First-principles data

Compound	Symmetry	Case	Theory	Result
Ho2Ge2O7	P41212	-	DFT-r2SCAN	volume 12.9 Å³ per atom
CaIrIn5	P4/mmm	-	DFT-r2SCAN	mean Bader basin volume (Ca) 14.1 Å³; mean Bader basin volume (Ir) 25.3 Å³; mean Bader basin volume (In) 24.8 Å³
Rb2MnSiS4	Fddd	-	DFT-HSE06	calculated band gap 4.05 eV
CuAlW2O8	P2/c	-	DFT-r2SCAN	hole mass (at 22° from [101]) 1.1 m_e; hole mass (along b) 1.5 m_e; hole mass (at 20° from [10−1]) 4.7 m_e
LiCdInSe3	Cm	-	r2SCAN+rVV10	electron mass (along b) 0.16 m_e; electron mass (at 19° from c) 0.18 m_e; electron mass (at 19° from the normal to the bc plane) 0.21 m_e
Bi7Ti4TaO21	C2	-	DFT-r2SCAN	calculated least direct gap with spin-orbit coupling 2.77 eV
RbMnSn2Cl8	P-1	-	r2SCAN+U+rVV10 shifted to the HSE06 gap	calculated onset above band gap 0.14 eV; onset of direct absorption at 10 per μm 2.50 eV; direct absorption at 589 nm 8.3 per μm; efficiency of an ideal solar cell 0.5 μm thick by direct absorption 27.3 %
Ho6Zn23	Fm-3m	-	DFT-r2SCAN	interband ε2 (0.5 eV) 54; interband ε2 (0.75 eV) 46; interband ε2 (1 eV) 44; interband ε2 (1.25 eV) 43; interband ε2 (1.5 eV) 40; interband ε2 (2 eV) 24
Ba5Ga2Al3Pb	P-6m2	-	DFT-r2SCAN	mean Bader charge (Ba) 1.08 e; mean Bader charge (Ga) -1.52 e; mean Bader charge (Al) -0.09 e; mean Bader charge (Pb) -2.08 e
YAgAs2	I4/mmm	-	DFT-r2SCAN	interband ε2 (3 eV) 14; interband ε2 (5 eV) 8.1
cubic double perovskite Sr2GaTaO6	-	-	DFT-r2SCAN	bulk over shear modulus 1.76; longitudinal sound speed 6.76 km/s; transverse sound speed 3.84 km/s; mean sound speed 4.27 km/s; Debye temperature 551 K; minimum lattice thermal conductivity 1.5 W/(m K)
PtIr5S8	F-43m	-	DFT-r2SCAN	density 9.79 g/cm³
HfZrInC	P-3m1	-	DFT-r2SCAN	plasma frequency 3.90 eV; rms Fermi velocity 6.47 ×10⁵ m/s; resistivity times mean free path 21.6 ×10⁻¹⁶ Ω m²; lowest plasma frequency 1.67 eV; highest plasma frequency 4.63 eV; resistivity times mean free path along best axis 15.8 ×10⁻¹⁶ Ω m²
Hg3Te2S	Cmc21	-	GW (G₀W₀@HSE06)	calculated least direct gap 0.13 eV; quasiparticle weight at valence top 0.74; quasiparticle weight at conduction bottom 0.76
ordered Hf0.5Ti0.5As	R3m	-	DFT-r2SCAN	colour CIELAB (L*) 73; colour CIELAB (a*) 2; colour CIELAB (b*) -4; colour CIELAB (C*) 4
KAg2YCl6	R3	-	r2SCAN + SOC	valence spin splitting 3 meV; valence spin splitting coefficient α 0.11 eV Å; conduction spin splitting 0.00 meV
V3Ga2Al	Cmmm	-	DFT-r2SCAN	states at the Fermi level 0.51 per eV per atom
MnSbS2Cl	Pnma	-	r2SCAN+rVV10	field gradient Vzz (Mn) -2.04 ×10²¹ V/m²; field gradient's asymmetry (Mn) 0.82; quadrupole coupling size (Mn) 16.3 MHz; highest NQR line (Mn) 4.43 MHz; field gradient Vzz (Sb) -20.8 ×10²¹ V/m²; field gradient's asymmetry (Sb) 0.09
La3Au2Sn4	C2/m	-	DFT-r2SCAN	reflectance (450 nm) 46 %; reflectance (550 nm) 46 %; reflectance (633 nm) 45 %; reflectance (650 nm) 46 %
PtSnSe4	C2/m	119Sn Mössbauer spectrum	r2SCAN+rVV10	isomer shift against CaSnO3 or SnO2 (Sn) 1.56 mm/s; quadrupole splitting (Sn) 0.36 mm/s; field gradient Vzz (Sn) -3.98 ×10²¹ V/m²; field gradient's asymmetry (Sn) 0.75
Hf2AuZn	P4/mmm	-	DFT-r2SCAN	site moments (Hf) 0.36 μB; site moments (Au) 0.05 μB
BaAl2O(BO3)2	R32	-	DFT-r2SCAN	electrons per atom (filled shells, Ba 5p) 5.9; band centre from the valence band top (filled shells, Ba 5p) -10.31 eV; electrons per atom (filled shells, Al 3p) 0.7; band centre from the valence band top (filled shells, Al 3p) -3.39 eV; electrons per atom (filled shells, B 2p) 1.1; band centre from the valence band top (filled shells, B 2p) -4.47 eV
LaNi2Al9	I41/amd	-	DFT-r2SCAN	shear modulus 50.9 GPa; Young's modulus 131 GPa; Poisson ratio 0.29; density 4.28 g/cm³; hydrostatic bulk modulus 102 GPa; universal anisotropy index 0.46
potarite (PdHg)	-	-	DFT-r2SCAN	electrons per atom (filled shells, Pd 4d) 9.6; band centre from the Fermi level (filled shells, Pd 4d) -2.62 eV; electrons per atom (filled shells, Hg 5d) 9.9; band centre from the Fermi level (filled shells, Hg 5d) -7.74 eV
ordered Sr0.5Ca2.5Zn2	P4/mmm	-	DFT-r2SCAN	interband ε2 (3 eV) 4.4; interband ε2 (5 eV) 3.1
YSc3	Pmm2	-	DFT-r2SCAN	site moments (Y) 0.29 μB
La2AuTe	Cmcm	-	r2SCAN+rVV10	states at the Fermi level per eV per atom of its element (La 5d) 0.95; states at the Fermi level per eV per atom of its element (La 4f) 0.14; states at the Fermi level per eV per atom of its element (Au 5d) 0.071; states at the Fermi level per eV per atom of its element (Te 5s) 0.009; states at the Fermi level per eV per atom of its element (Te 5p) 0.11
La3Zn8In3	Immm	-	DFT-r2SCAN	electrons per atom (filled shells, La 5d) 2.7; band centre from the Fermi level (filled shells, La 5d) -1.98 eV; electrons per atom (filled shells, La 4f) 0.2; band centre from the Fermi level (filled shells, La 4f) -1.38 eV; electrons per atom (filled shells, Zn 3d) 10; band centre from the Fermi level (filled shells, Zn 3d) -7.34 eV
Mg5Sn2	Cmcm	-	DFT-r2SCAN	colour CIELAB (L*) 85; colour CIELAB (a*) 0.00; colour CIELAB (b*) -3; colour CIELAB (C*) 3
Sn3Sb	P4/mmm	-	r2SCAN+rVV10	bulk modulus 58 GPa
HoMoC2	Pnma	-	DFT-r2SCAN	volume 12.8 Å³ per atom
Co3Sn5Sb	P2/m	-	DFT-r2SCAN	mean Bader charge (Co) -0.56 e; mean Bader charge (Sn) 0.31 e; mean Bader charge (Sb) 0.11 e